C1 Ir1 V2 (No. 160), +1% [11-20] uniaxial strain, lateral dimensions fixed
functional: HSE06
remark: without LO-TO splitting
highest zone-center phonon: 753 cm⁻¹

As1 Cl3 F1 Rb1 (No. 1)
functional: PBEsol
remark: without LO-TO splitting
highest zone-center phonon: 601 cm⁻¹